First-principles data

1. γ-Li3VO4: DFT-r2SCAN lattice constant a 10.81 Å, lattice constant b 6.302 Å, lattice constant c 5.042 Å, density 2.626 g/cm³, mean distance to the nearest neighbour 1.799 Å
2. GaN: DFT-PBEsol theoretical smallest direct gap 1.875 eV; vs measured: band gap = 3.4 eV (hexagonal)
3. NbAg (space group P4/mmm), +3% biaxial strain in (001), no Poisson relaxation: optB88-vdW theoretical band gap 0.00 eV
4. NaY2ScS4 (space group C2/m), uniaxial [010] strain of -1.5%: DFT-PBE energy relative to the unstrained cell 1.573 meV/atom, uniaxial stress, positive in tension -1.593 GPa
5. Ti2SnGeO8 (space group Cmm2): WC volume 10.8 Å³/atom
6. In2TeSe (space group R3m): PBE+D3(BJ) elastic constant C44 11.04 GPa, Poisson's ratio (Hill average) 0.262
7. KLaTe2 (space group R-3m): DFT-PBEsol lowest optical phonon at the zone centre (negative if imaginary) 88.24 cm⁻¹, mean electronic relative permittivity 6.466, long-wavelength refractive index (mean over directions) 2.543, birefringence (extraordinary less ordinary index) -0.428
8. YHfC2 (space group R-3m): r2SCAN+SOC formation energy -0.65 eV/atom